First-principles data

TiNi in Pnma, orthorhombic, (010) face, 6.1 Å film | DFT-PBEsol | surface energy: 2.4 J/m2
LaAu4 in I4/mmm, (001) surface, 9.7 Å film | HISS (remark: doubtful: it includes the strain energy of another functional's geometry) | surface energy: 0.8 J/m2
VNiGa in I4mm, (110) surface, 3.8 Å film | DFT (LDA) (remark: doubtful: it includes the strain energy of another functional's geometry) | surface energy: 2.3 J/m2
MgLaSi2 in I41/amd, (110) surface, 6.0 Å film | vdW-DF (remark: doubtful: it includes the strain energy of another functional's geometry) | surface energy: 1.0 J/m2
AuLiH₂ in R3̄m, rhombohedral, (112̄0) face, 4.7 Å film | PET-OMAD-S (machine-learned potential) | surface energy: 0.4 J/m2
Pd₂PtZr in Cmcm, orthorhombic, (001) face, 4.6 Å film | DFT-HSE06 (remark: doubtful: it includes the strain energy of another functional's geometry) | surface energy: 1.7 J/m2
TaTiSi in P4/nmm, tetragonal, (101) face, 9.6 Å film | r2SCAN+SOC (remark: doubtful: it includes the strain energy of another functional's geometry) | surface energy: 2.9 J/m2
Cd₃Mg₂Se₃Te₂ in R3m, rhombohedral, (112̄0) face, 8.8 Å film | DFT (LDA) (remark: doubtful: it includes the strain energy of another functional's geometry) | surface energy: 0.4 J/m2
SnCuScS₃ in Cmc2₁, orthorhombic, (110) face, 10.8 Å film | r2SCAN+SOC (remark: doubtful: it includes the strain energy of another functional's geometry) | surface energy: 0.4 J/m2
NiY₂F₈ in C2/m, monoclinic, (110) face, 11.0 Å film | r2SCAN+rVV10 | surface energy: 1.3 J/m2
CuNi₄Pt₅ in P4/mmm, tetragonal, (110) face, 3.8 Å film | DFT-PBEsol | surface energy: 2.4 J/m2
CdBa₂ in I4/mmm, tetragonal, (110) face, 11.9 Å film | DFT-PBEsol | surface energy: 0.4 J/m2
ZnPd₂Mg in P4/mmm, tetragonal, (110) face, 4.2 Å film | DFT-r2SCAN | surface energy: 1.3 J/m2
Rh₂RuZr₃ in P3̄m1, trigonal, (101̄0) face, 4.0 Å film | PET-OMAD-S (machine-learned potential) | surface energy: 1.9 J/m2
W₃Nb₄ in Cm, monoclinic, (010) face, 6.4 Å film | DFT-r2SCAN | surface energy: 3.3 J/m2
Li₄SSe in P4/mmm, tetragonal, (101) face, 13.4 Å film | DFT (LDA) (remark: doubtful: it includes the strain energy of another functional's geometry) | surface energy: 0.4 J/m2
Ru₅Nb in Cmmm, orthorhombic, (100) face, 5.7 Å film | optB88-vdW (remark: doubtful: it includes the strain energy of another functional's geometry) | surface energy: 3.2 J/m2
AuSb in R3̄m, rhombohedral, (112̄0) face, 6.1 Å film | DFT-PBEsol | surface energy: 0.8 J/m2
bcc elemental tantalum, (311) face, 5.4 Å film | DFT-HSE06 (remark: doubtful: it includes the strain energy of another functional's geometry) | surface energy: 3.0 J/m2; vs experimental value: Ta (bcc, Im-3m): mean surface energy 2.8 J/m²
CaGeO₃ (calcium metagermanate) in C2/c, monoclinic, (001) face, 8.0 Å film | DFT (LDA) (remark: doubtful: it includes the strain energy of another functional's geometry) | surface energy: 1.2 J/m2
Pb₃SSe₂ in C2/c, monoclinic, (010) face, 6.4 Å film | DFT-PBEsol | surface energy: 0.6 J/m2
NiMnP in P4/nmm, tetragonal, (001) face, 11.6 Å film | r2SCAN+rVV10 | surface energy: 1.4 J/m2
Ba₂Si₃O₈ (dibarium trisilicate) in P2₁/c, monoclinic, (001) face, 13.9 Å film | SevenNet-0+D3(BJ) (machine-learned potential) | surface energy: 1.2 J/m2
Ga₅Rh₆Sc in Cmmm, orthorhombic, (010) face, 19.2 Å film | DFT-r2SCAN | surface energy: 1.5 J/m2
TiPtCuAl in F-43m, (110) surface, 6.5 Å film | PET-OMat-S (machine-learned potential) | surface energy: 1.6 J/m2
CuCo₃ in R3̄m, rhombohedral, (112̄0) face, 7.4 Å film | MACE-MPA-0 (machine-learned potential) | surface energy: 2.3 J/m2
InCo₂Nb₂ in P4/mbm, tetragonal, (101) face, 8.4 Å film | DFT-HSE06 (remark: doubtful: it includes the strain energy of another functional's geometry) | surface energy: 2.1 J/m2
Pb₃Ba in R3̄m, rhombohedral, (0001) face, 22.9 Å film | DFT-r2SCAN | surface energy: 0.4 J/m2
CrV₄ in R3̄m, rhombohedral, (101̄1) face, 6.9 Å film | DFT-PBEsol | surface energy: 3.2 J/m2
Cs3Rb2CuSb2 in R-3m, (11-20) surface, 12.5 Å film | r2SCAN+D3(BJ)-ATM+SOC | surface energy: 0.3 J/m2
Al₅PAsSb₃ in R3m, rhombohedral, (112̄0) face, 6.3 Å film | MACE-MPA-0 (machine-learned potential) | surface energy: 0.5 J/m2
InSc₃Mg in Cmcm, orthorhombic, (001) face, 9.3 Å film | LDA (VWN) (remark: doubtful: it includes the strain energy of another functional's geometry) | surface energy: 1.3 J/m2